Simulation summary

formula & space group & case & method & remark & result & experiment \\
\hline
Ni$_3$Cu$_7$ & C2/m, no. 12 & biaxially strained by +1% in the (010) plane & BEEF-vdW & - & electronic density of states near the Fermi level (within about 0.2 eV) 0.569 states/eV per atom & - \\
TiNi$_2$Al & Fm$\bar{3}$m, no. 225 & - & DFT-PBEsol & - & electronic density of states near the Fermi level (within about 0.2 eV) 0.855 states/eV per atom; average v$_F$ 2.895 10⁵ m/s & - \\
Fe3Co3Pt2 & Fmmm & - & DFT-r2SCAN & doubtful: it relaxed to a cell whose proportions differ from the given one's by over 8% & average volume per atom 12.7 Å³/atom & - \\
Ti$_2$I$_5$Br & Amm2, no. 38 & biaxially strained by +1% in the (001) plane & r²SCAN+D3(BJ) & - & theoretical minimum direct energy gap 0.407 eV & - \\
Zn$_4$CdS$_4$Te & I4/m, no. 87 & - & DFT-r2SCAN & - & formation enthalpy -0.52 eV atom⁻¹ & - \\
YAlCO & R-3m & -2.4% uniaxial strain along [11-20] & M11 & - & theoretical VBM–CBM gap 6.10 eV & - \\
MgCdZnTe$_3$ & P6$_3$mc, no. 186 & - & GLLB-SC & - & electron band mass 0.12 m0 & - \\
Sc2TiO & P63/mmc & +2% biaxial strain in the (0001) plane & BEEF-vdW & - & electronic density of states near the Fermi level (within about 0.2 eV) 0.919 states/eV per atom; strain-induced change in total energy 9.307 meV/atom; ⟨σ$_∥$⟩ (tension positive) 4.629 GPa & - \\
Zn$_2$CdPb$_4$STe$_6$ & Cm, no. 8 & - & DFT-PBEsol & - & hole conductivity effective mass (directional harmonic mean) 0.490 m0 & - \\
Ag$_2$ZnSiO$_4$ & Pc, no. 7 & biaxially strained by +1% in the (010) plane & DFT-r2SCAN & - & distance from silver to the furthest atom in its first coordination sphere 2.527 angstrom & - \\
zinc silicon phosphide & Pna2$_1$, no. 33 & - & r²SCANh & - & strong-absorption onset (α = 10 μm⁻¹) 3.455 eV; 589 nm reflectivity 27.54 %; n(589 nm) 3.209; optical extinction coefficient at a wavelength of 589 nm 0.000; n(193 nm) 2.192; optical extinction coefficient at a wavelength of 193 nm 2.840 & ZnSiP2 (I-42d): refractive index = 3.31 (at 600 nm, in the basal plane, 300 K) \\
CoCu$_6$ & R$\bar{3}$, no. 148 & - & DFT-r2SCAN & - & magnetization M 0.27 μB/atom & - \\